crystal  space group  theory  formation enthalpy [eV per atom]
CsInSc2Se4  R-3m, No. 166  r²SCAN+rVV10  -1.6